Calculated properties

formula & space group & system & theory & remark & result \\
\hline
a-InGaZnO4 & - & O atom (bonded to 1 In, 1 Ga and 2 Zn; 2.39 Å from the defect) at an O vacancy holding one H (charge +1; as H on metal; the missing O was bonded to 1 In, 2 Ga and 1 Zn; nearest metals Zn at 2.0 Å, Ga at 2.2 Å, In at 2.3 Å, Zn at 3.3 Å and Ga at 3.4 Å) & LAK on r2SCAN geometries & such values missed their lab check; a learned potential made the glass; includes a lasting rearrangement of the glass & ¹⁷O quadrupole coupling constant (C_Q) 3.45 MHz \\
gas-phase dissociative ionization e⁻ + BCl3(NCMe) → BCl2(NCMe) + Cl⁺ + 2 e⁻ & - & NCMe: acetonitrile & B2GP-PLYP-D3(BJ)//ωB97X-D3(BJ) & not checked against measurements & thermochemical onset at 0 K 16.54 eV \\
gaseous Zn(NCO)2 & - & name: bis(isocyanato)zinc & ωB97M-V//ωB97X-D3(BJ) & not checked against measurements & vertical ionization energy 10.94 eV; adiabatic ionization potential 10.83 eV; electron affinity at the fixed neutral geometry 0.08 eV; EA (adiabatic) 1.27 eV; vertical detachment energy of the anion 2.64 eV \\
In-Ga-Zn oxide (amorphous, 10:1:1 metal atomic ratio) & - & In atom (bonded to 6 O at 2.12 to 2.21 Å), melt-quench model no. 3, without defects & LAK on r2SCAN geometries & such values missed their lab check, which had only other elements; a learned potential made the glass & ¹¹⁵In C_Q 72 MHz \\
2H-MoSe2 (P63/mmc) with Nb on 3.12% of the Mo sites (5.0×10²⁰ cm⁻³) & - & bulk layered crystal, periodic array of neutral dopants, at the undoped r2SCAN+rVV10 lattice, no spin-orbit coupling & r2SCAN on r2SCAN+rVV10 geometries & not checked against measurements; the sampled k-points may miss some valleys & E_VBM − EF 0.213 eV; depth of EF below the CB edge 1.184 eV \\
O vacancy near the amorphous Al2O3/amorphous SiO2 interface & - & 0.9 Å into the amorphous SiO2 from interface 1, total charge 0, reaction: Si-Si + H2 → Si-H + H-Si & r2SCAN+rVV10 + transition-state theory with a kT/h prefactor & one path at one site in one model; not checked against measurements & log10 of the ZPE-corrected forward rate constant in s⁻¹ at 125 °C -21.5; log10 of the ZPE-corrected forward rate constant in s⁻¹ at 400 °C -7.2; log10 of the ZPE-corrected reverse rate constant in s⁻¹ at 125 °C -8.2; log10 of the ZPE-corrected reverse rate constant in s⁻¹ at 400 °C 0.7 \\
otherwise clean Si(001)-2×1, strained by +1.5% in its plane & - & reaction SiH2* → SiH* + H* (decomposition of an adsorbed fragment; the group's H moves to a surface Si atom that is two bonds from its site) bridging the two atoms of one dimer (Si and Si), 2.44 nm² cell & RPBE//r2SCAN+rVV10 & r2SCAN+rVV10 missed its lab check on barriers; the path was followed in a higher electronic state & activation energy 1.19 eV; ΔE‡_rev 1.02 eV \\
Al(C2H7N)H3(s) (C2H7N = CNC in SMILES notation) & - & molecular crystal in the P21/c structure, primitive cell of 4 formula units & r2SCAN+rVV10//rev-vdW-DF2 & the same calculation in rev-vdW-DF2 missed its lab check on differences between like compounds; melting and decomposition are ignored & log10(p_vap/Pa) at 25 °C -0.7; log10(p_vap/Pa) at 75 °C 1.5; log10(p_vap/Pa) at 125 °C 3.1; sublimation point at 1 Torr 367 K \\
hydroxylated monoclinic ZrO2(-111), with 4.5 bridging OH per nm² & - & reaction BuSH → SBu* + H* (by S-H scission; BuSH = butanethiol), 1.33 nm² cell, gas at 10 Pa & transition-state theory on rev-vdW-DF2//r2SCAN+rVV10 & this method missed its lab check on sticking probabilities; includes a rearrangement of the surface & log10 of the forward rate constant from the adsorbed state (s⁻¹) at 250 °C 11.6 \\
monoclinic SrPd2Bi2 & P2_1/m & DFT-r2SCAN optimised structure, b0 < a0 < c0 & LAK + Boltzmann transport with a constant mean free path & the same calculation in r2SCAN missed its lab check; without dispersion, so weakly bound layers or chains may lie too far apart; a component's sign depends on the scattering that is assumed; so anisotropic that a polycrystal's value can lie far from the mean & direction-averaged ordinary low-field Hall coefficient RH at 295 K (negative for electrons) 1.74 ×10⁻¹⁰ m³/C \\
Ru/a-Al2O3/Ru junction with (0001)-oriented electrodes & - & O atom (bonded to 3 Al at 1.78 to 1.91 Å; 5.0 Å into the amorphous Al2O3 from the electrode's outer plane) in a stack & PBEsol ΔSCF on r2SCAN geometries & atoms' shifts narrowly missed their lab check; one small model of the interface; the stack has a lower, rebuilt form; the oxide's binding energies are probably too high & oxygen 1s photoelectron binding energy Eb below the Fermi level, calibrated to one experimental reference line 531.08 eV \\
gas-phase DI channel e⁻ + WSCl2 → 2e⁻ + WCl2⁺ + S & - & - & ωB97M-V//ωB97X-D3(BJ) & not checked against measurements; a ground state's spin is unsure & thermochemical onset at 0 K 13.48 eV \\
hexagonal Ge & P6_3/mmc & substitutional lead atom occupying the germanium site at the (0001) stacking fault of type I3 (T2), charge state 0 & r2SCAN (VASP) & - & relaxation volume far from the fault 14.7 Å3 \\
Ru(0001) slab with an ordered (2×2) overlayer of O adatoms in threefold hcp positions (¼ monolayer) & - & surface O atom (bonded to Ru, and to Si of the adsorbate; 0.8 Å above the adsorbate-free surface's top heavy atom) beside reacted SiHCl3 (split into Cl2Si (on O and Ru), H (on Ru) and Cl (on Ru)), at a coverage of 0.99/nm² & r2SCAN on r2SCAN+rVV10 geometries & other products may be lower & net Bader charge of the oxygen atom in the ground state -1.31 e; net Bader charge of the core-ionized oxygen atom, core-hole charge included -0.85 e \\
a single Cu adatom on Cu(100) with a quarter monolayer of S & - & - & RPBE & not checked against measurements; the added element's arrangement is assumed & ΔE_hop, easy direction 0.699 eV \\
SiO2(101) surface in the α-cristobalite phase with a silanol number of 4.9 OH/nm² (single silanols) & - & etch step (*O)3Si(CH3) + H(g) → (*O)3Si(CH2•) + H2(g) (H• taking H), periodic slab with a lateral area of 1.63 nm² & HSE06-D3(BJ)//r2SCAN+rVV10 & this method missed its lab check on barriers; semilocal DFT tends to lower or remove radicals' barriers & Ea (from the adsorbed state) 0.41 eV; ΔE‡ measured from the separated reactants 0.37 eV; reverse barrier height measured from the adsorbed product state 0.36 eV; max(E_later − E_earlier) over all pairs of states on the reaction pathway, desorption included 0.41 eV \\